Simulation summary

r²SCAN run on TiWSn2 (P-3m1) finished: formation energy = -0.1 eV per atom
r²SCAN run on Ba3O2(O2) (C2/m) finished: formation energy = -2.5 eV per atom
r2SCAN+U run on NiIrO4 (Cmmm) finished: formation energy = -1.0 eV per atom
r²SCAN run on Au7Sn2C (P-3) finished: formation energy = 0.2 eV per atom
r2SCAN+D4 run on Sb2As2Te3 (R-3m) finished: formation energy = 0.0 eV per atom
r²SCAN run on In2HfO5 (Pnma) finished: formation energy = -2.5 eV per atom
r²SCAN run on Sr2YBiSe5 (P-1) finished: formation energy = -1.8 eV per atom
r²SCAN run on W3GeSi5 (P-4m2) finished: formation energy = -0.2 eV per atom
r2SCAN+rVV10 run on Fr2KSb (P63/mmc) finished: formation energy = -0.5 eV per atom
r2SCAN+rVV10 run on ScGeO2(BO3) (P2_1/c) finished: formation energy = -2.8 eV per atom
r²SCAN run on Ra2SiO4 (Pnma) finished: formation energy = -3.2 eV per atom
r2SCAN+U run on BaPbCr2O5 (P4/nmm) finished: formation energy = -2.1 eV per atom
r2SCAN+U run on CuTiF6 (P-1) finished: formation energy = -3.0 eV per atom
r²SCAN run on ZnAlN (P3) finished: formation energy = -1.0 eV per atom
r2SCAN+rVV10 run on CuIn3Te5 (Fdd2) finished: formation energy = -0.4 eV per atom
HSE06 run on LiCuPO3F (Pnma) finished: formation energy = -2.0 eV per atom
r²SCAN run on Ni2Pd3Cu2Ag (P-4m2) finished: formation energy = 0.0 eV per atom
r2SCAN+rVV10 run on Cu2(SeO4)F2 (Ccce) finished: formation energy = -1.0 eV per atom
r²SCAN run on Gd2IrO5 (C2/m) finished: formation energy = -2.7 eV per atom
r²SCAN run on Al2NbO5 (P2) finished: formation energy = -3.1 eV per atom
r²SCAN run on Mo2PdCu (Pmm2) finished: formation energy = 0.1 eV per atom
r²SCAN run on Ba2TaO5 (P1) finished: formation energy = -3.0 eV per atom
r2SCAN+rVV10 run on Ba3Mo2O9 (R-3c) finished: formation energy = -2.9 eV per atom
r²SCAN run on TiNb3N4 (Pm-3m) finished: formation energy = -1.3 eV per atom